| Formula | Symmetry | Case | Method | Remark | Surface energy γ [J/m^2] |
|---|---|---|---|---|---|
| (11-20) Hg2Ca surface | P6/mmm, hexagonal | 12.2 Å thick | r2SCAN+D3(BJ)-ATM+SOC | - | 1.03 |
| (1 0 0) Co2CaSi2 surface | I4/mmm, tetragonal | 7.7 Å thick | HSEsol | doubtful: it includes the strain energy of another functional's geometry | 2.20 |
| (1 0 1) W3Ta2 surface | P4/mmm, tetragonal | 12.5 Å thick | optB88-vdW | doubtful: it includes the strain energy of another functional's geometry | 3.77 |
| (1 0 0) AlGaCa6 surface | I4/mmm, tetragonal | 5.2 Å thick | MACE-MPA-0 (machine-learned potential) | - | 0.48 |
| (1 1 0) TiNb3Hf2C6 surface | C2/m, monoclinic | 9.0 Å thick | HSE | doubtful: it includes the strain energy of another functional's geometry | 2.52 |
| Cu2CdGeSTe3 | Cm | (010) surface, 8.4 Å film | PET-MAD-S 1.6 (machine-learned potential) | - | 0.46 |
| Sr2CaIn2As4 | C2/m | (010) surface, 8.5 Å film | HISS | doubtful: it includes the strain energy of another functional's geometry | 0.82 |
| (1 0 0) PtTa8 surface | I4/mmm, tetragonal | 19.2 Å thick | HSE12s | doubtful: it includes the strain energy of another functional's geometry | 3.43 |
| (0 1 0) AlIn2Sb3 surface | Cm, monoclinic | 5.8 Å thick | r²SCAN | doubtful: it includes the strain energy of another functional's geometry | 0.20 |
| In4GaTe3Se2 | R3m | (010) surface, 8.4 Å film | r²SCAN | doubtful: it includes the strain energy of another functional's geometry | 0.18 |
| ZrTi3N2 | Amm2 | (010) surface, 10.4 Å film | MS1 | doubtful: it includes the strain energy of another functional's geometry | 2.23 |
| (0 1 0) Al5Ag3 surface | Cm, monoclinic | 4.4 Å thick | GGA-PBEsol | - | 1.09 |
| (1 0 0) HfNi2Ge2 surface | P4/nmm, tetragonal | 5.6 Å thick | HSE | doubtful: it includes the strain energy of another functional's geometry | 1.73 |
| Ca5RhPd4 | P4/mmm | (101) surface, 10.3 Å film | r2SCAN+rVV10 | - | 1.21 |
| (1 0 1) Ni4Mo surface | I4/m, tetragonal | 11.9 Å thick | r2SCAN+SOC | doubtful: it includes the strain energy of another functional's geometry | 2.99 |
| (11-20) SrBaNCl surface | R3m, rhombohedral | 15.7 Å thick | HSE12s | doubtful: it includes the strain energy of another functional's geometry | 0.58 |
| (0 1 0) Al2Au4Sr3 surface | C2/m, monoclinic | 9.1 Å thick | r²SCAN | - | 0.87 |
| NaC | Immm | (010) surface, 8.1 Å film | LDA | doubtful: it includes the strain energy of another functional's geometry | 0.64 |
| (1 1 0) AgYMg2 surface | F-43m, cubic | 7.4 Å thick | SevenNet-0 (machine-learned potential) | - | 0.59 |
| Fr2ScAgCl6 | Fm-3m | (110) surface, 7.3 Å film | PET-MAD-S 1.6+D3(BJ) (machine-learned potential) | - | 0.34 |
| NaCu4S4 | P-3m1 | (11-20) surface, 5.6 Å film | r²SCAN | - | 0.50 |
| (0 1 0) Sc6GeSe2S3 surface | C2/m, monoclinic | 16.8 Å thick | PET-OMat-S (machine-learned potential) | - | 0.80 |
| (0 1 0) Ni2CoVSi5 surface | Imm2, orthorhombic | 7.6 Å thick | TM | doubtful: it includes the strain energy of another functional's geometry | 2.06 |
| Pb2CdSeTe2 | P3m1 | (11-20) surface, 4.4 Å film | BLYP | doubtful: it includes the strain energy of another functional's geometry | -0.03 |